DFT results

Calculations on vanadium replacing silicon neighboring fluorine replacing carbon in 4H-CSi (P6₃mc) (4H polytype, charge +2, spin 1, on the hexagonal site of C and the quasi-cubic site of Si, about C1 symmetry, nucleus: F with 1 Si at 1.86 Å and 1 V at 2.06 Å, part of the defect, 2.06 Å from the atom with the most spin) with hybrid DFT (HSE06) yield a local spin population from Voronoi analysis of 0.048 electrons and a local p-channel spin population (PAW-sphere projection) of 0.004 electrons.

Calculations on the (N_O + Hf_Al) complex in alpha-Al₂O₃ (charge -1, spin 1/2, about C1 symmetry, nucleus: Hf with 1 N at 2.05 Å and 5 O at 2.06 to 2.21 Å, part of the defect and with the most spin) with PBEsol on HSE06 geometries yield a local spin population from Voronoi analysis of 0.508 electrons.

Calculations on the (F_O + F_O) complex in monoclinic O₂Zr (P2₁/c) (charge +1, spin 1/2, on the O site with 3 Zr at a mean 2.09 Å and the O site with 3 Zr at a mean 2.09 Å, about C1 symmetry, nucleus: Zr with 5 O at 2.11 to 2.20 Å and 2 F at 2.21 Å, with the most spin) with PBEsol on HSE06 geometries yield a local spin population from Voronoi analysis of 0.313 electrons.

With r2SCAN on HSE06 geometries, we obtain for the (Ti_Hf + In_Hf) complex in monoclinic HfO₂ (P2₁/c) (charge 0, spin 1/2, about C1 symmetry, nucleus: Hf with 7 O at 2.03 to 2.24 Å, 3.94 Å from the atom with the most spin) (remark: a lower, rearranged state exists) a local spin population from Voronoi analysis of -0.001 electrons.

Calculations on the (Hᵢ + N_P) complex in GaP (charge 0, spin 1/2, about C3v symmetry, nucleus: Ga with 4 P at 2.35 to 2.36 Å, 3.7 Å from the atom with the most spin, mean of 3 alike) with hybrid DFT (HSE06) yield a local spin population from Voronoi analysis of 0.024 electrons, a s-orbital spin population in the atom's PAW sphere of 0.007 electrons, a local p-channel spin population (PAW-sphere projection) of 0.009 electrons and a d-projected spin magnetization within the atom's PAW sphere of 0.005 electrons.

Calculations on the (Sn_Ga + Mn_Ga) complex in GaN (charge +1, spin 2, about C1 symmetry, nucleus: Mn with 4 N at 1.94 to 2.06 Å, part of the defect and with the most spin) with PBEsol on HSE06 geometries yield a local spin population from Voronoi analysis of 3.545 electrons.

With hybrid DFT (HSE06), we obtain for Sc_La in hexagonal La₂O₃ (P3̄m1) (charge +1, spin 1/2, about Cs symmetry, nucleus: La with 7 O at 2.33 to 2.77 Å, 2.77 Å from the atom with the most spin, mean of 2 alike) a local spin population from Voronoi analysis of -0.005 electrons, a local p-channel spin population (PAW-sphere projection) of -0.001 electrons and a d-projected spin magnetization within the atom's PAW sphere of -0.002 electrons.

Calculations on Zr_Ga in AsGa (charge 0, spin 1/2, about D2 symmetry, nucleus: Ga with 4 As at 2.44 to 2.46 Å, 4.06 Å from the atom with the most spin, mean of 4 alike) with hybrid DFT (HSE06) yield a local spin population from Voronoi analysis of 0.015 electrons, a s-orbital spin population in the atom's PAW sphere of 0.009 electrons and a local p-channel spin population (PAW-sphere projection) of 0.007 electrons.

Calculations on Hg on Sn's site in rutile SnO2 (P42/mnm) (charge 0, spin 1, about D2h symmetry, nucleus: Sn with 6 O at 2.06 to 2.07 Å, 5.73 Å from the atom with the most spin, mean of 8 alike) with hybrid DFT (HSE06) yield a local spin population from Voronoi analysis of 0.000 electrons.

Calculations on the (Niᵢ + B_Si) complex in Si (charge 0, spin 1/2, about Cs symmetry, nucleus: Si with 4 Si at 2.35 to 2.38 Å, 4.4 Å from the atom with the most spin, mean of 2 alike) with DD-PBE0 on HSE06 geometries (remark: another electronic state than HSE06's) yield a local spin population from Voronoi analysis of 0.003 electrons.

Calculations on La on Zr's site next to interstitial H in HfZrO4 (Pc) (polar orthorhombic phase, Hf and Zr in alternate (001) planes, charge +1, spin 1/2, about C1 symmetry, nucleus: La with 8 O at 2.30 to 2.91 Å and 1 H at 2.92 Å, part of the defect, 2.31 Å from the atom with the most spin) with r2SCAN on HSE06 geometries (remark: a lower, rearranged state exists) yield a local spin population from Voronoi analysis of 0.034 electrons.

With hybrid DFT (HSE06), we obtain for Hg_Ga in β-Ga₂O₃ (C2/m) (charge +1, spin 1, on the Ga site with 6 O at a mean 2.00 Å, about Cs symmetry, nucleus: Hg with 6 O at 2.09 to 2.20 Å, part of the defect and with the most spin) a local spin population from Voronoi analysis of 0.410 electrons, a s-orbital spin population in the atom's PAW sphere of -0.049 electrons, a local p-channel spin population (PAW-sphere projection) of -0.040 electrons and a d-projected spin magnetization within the atom's PAW sphere of 0.469 electrons.

Calculations on the (V_C + O_C) complex in cubic diamond (C) (charge +1, spin 1/2, about Cs symmetry, nucleus: C with 4 C at 1.54 to 1.57 Å, 4.39 Å from the atom with the most spin, mean of 2 alike) with r2SCAN on HSE06 geometries (remark: may be spin-contaminated) yield a local spin population from Voronoi analysis of -0.028 electrons.

Calculations on the (Y_Al + B_Al) complex in AlN (charge -1, spin 1/2, about Cs symmetry, nucleus: Y with 5 N at 2.16 to 2.62 Å, part of the defect, 3.17 Å from the atom with the most spin) with r2SCAN on HSE06 geometries yield a local spin population from Voronoi analysis of 0.026 electrons.

With DD-PBE0 on HSE06 geometries, we obtain for Au on Si's site in zinc-blende SiGe (F-43m) (an ordered alloy, charge 0, spin 1/2, about Cs symmetry, nucleus: Si with 4 Ge at 2.39 to 2.40 Å, 4.64 Å from the atom with the most spin, mean of 2 alike) (remark: not the lowest state that a search found; the ground state is unsure; sensitive to the k-mesh) a local spin population from Voronoi analysis of 0.021 electrons.

Calculations on Hg on Ge's site in diamond-cubic Ge (Fd-3m) (at the measured lattice, charge -1, spin 1/2, about Cs symmetry, nucleus: Ge with 3 Ge at 2.42 to 2.45 Å and 1 Hg at 2.51 Å, 4.1 Å from the atom with the most spin, mean of 2 alike) with DD-PBE0 on HSE06 geometries (remark: probably depends on the cell's size; sensitive to the k-mesh) yield a local spin population from Voronoi analysis of 0.037 electrons.

With r2SCAN on HSE06 geometries, we obtain for Mn_Si in sinoite (N₂OSi₂) (charge +1, spin 1, about C1 symmetry, nucleus: N with 1 Mn at 1.76 Å and 2 Si at 1.76 Å, 1.76 Å from the atom with the most spin, the lower in isotropic coupling's size of 2 such) a local spin population from Voronoi analysis of 0.068 electrons.

With r2SCAN on HSE06 geometries, we obtain for the (N_O + F_O) complex in hafnon (HfO₄Si) (charge +1, spin 1/2, about Cs symmetry, nucleus: O with 1 Si at 1.63 Å and 2 Hf at 2.11 to 2.29 Å, 2.76 Å from the atom with the most spin, mean of 2 alike) a local spin population from Voronoi analysis of 0.029 electrons.